Simulation summary

[DFT-r2SCAN] diamond-cubic germanium in Fd-3m, no. 227, lithium interstitial defect, at the measured lattice, charge +1, atom: Ge with 4 Ge at 2.44 to 2.50 Å and 1 Li at 2.53 Å, 2.5 Å from the defect: ground-state q_Bader(Ge) = -0.14 e, change in Ge Bader charge relative to the perfect crystal = -0.14 e
[DFT-r2SCAN] zinc-blende SiGe in F-43m, interstitial Si, an ordered alloy, charge 0, atom: Ge with 4 Si at 2.39 to 2.58 Å and 1 Ge at 2.63 Å, bonded to the defect's own Ge (remark: leaves out electrons in basins with no nucleus): ground-state q_Bader(Ge) = -0.37 e, change in Ge Bader charge relative to the perfect crystal = -0.02 e
[DFT-r2SCAN] alpha-quartz germania in P3121, no. 152, sulfur substituting for oxygen, charge 0, atom: Ge with 3 O at 1.75 to 1.76 Å and 1 S at 2.17 Å, 2.2 Å from the defect: ground-state q_Bader(Ge) = 2.26 e, change in Ge Bader charge relative to the perfect crystal = -0.26 e